Crystal	Space group	Theory	Result
Rb2AcYSe4	P2/m	r2SCAN	lattice parameter a 7.662 angstrom; length of lattice vector b 4.415 angstrom; length of lattice vector c 8.372 angstrom
CoCu7	P21/m, No. 11	PBEsol	lattice parameter a 4.375 angstrom; length of lattice vector b 2.484 angstrom; length of lattice vector c 16.48 angstrom; density ρ 9.343 g/cm3; mean nearest-neighbor separation 2.484 angstrom; lattice parameter β (conventional cell) 90.04 °